Computed values

Experiment gives Xe (fcc, Fm-3m) an exciton binding energy of 1.02 eV (Wannier series Rydberg from n>1 states; n=1 exciton deviates, exciton series spectra). Experiment gives Xe (solid, Fm-3m) a refractive index of 1.443 (at 546.1 nm, solid at the triple point). Calculations on Xe [Im-3m] with G0W0+BSE yield a binding energy of the first direct exciton of 1.593 eV, a spectral position of the lowest-energy bright exciton of 7.922 eV and a BSE refractive index at 589 nm of 1.483.
With G0W0+BSE, we obtain for orthorhombic TlVF8 [Amm2, #38] a binding energy of the first direct exciton of 2.434 eV and a spectral position of the lowest-energy bright exciton of 3.600 eV.
Measurements on unstrained Kr (solid, Fm-3m) find an exciton binding energy of 1.5 eV (single crystal, n=1 Frenkel exciton) and a refractive index of 1.367 (at 589 nm, 67 K). With HSE06+BSE, we obtain for hexagonal krypton (Kr) [P63/mmc, #194] (+1% uniaxial strain parallel to [1-100]) a binding energy of the first direct exciton of 2.024 eV, a spectral position of the lowest-energy bright exciton of 6.617 eV and a BSE refractive index at 589 nm of 1.449.
Calculations on triclinic BaLaZnNbO6 [P1, #1] (-2% uniaxial strain parallel to [001]) with HSE06+BSE (remark: doubtful) yield a binding energy of the first direct exciton of 0.522 eV, a spectral position of the lowest-energy bright exciton of 4.359 eV and a BSE refractive index at 589 nm of 2.272.
With HSE06+BSE, we obtain for Ba2CaB6O12 [R-3] a binding energy of the first direct exciton of 1.063 eV, a power reflection coefficient at 589 nm of 7.101 % and a n at 589 nm of 1.726.
With HSE06+BSE, we obtain for t-lanthanum vanadate (remark: doubtful) a binding energy of the first direct exciton of 1.053 eV, a spectral position of the lowest-energy bright exciton of 4.081 eV and a BSE refractive index at 589 nm of 2.103.
With HSE06+BSE, we obtain for orthorhombic Mg2TeO5 [Cmcm, #63] a binding energy of the first direct exciton of 1.018 eV, a power reflection coefficient at 589 nm of 8.675 % and a n at 589 nm of 1.835.
With HSE06+BSE, we obtain for Cs3MoO3H3 [R3] a binding energy of the first direct exciton of 1.807 eV and a spectral position of the lowest-energy bright exciton of 2.776 eV.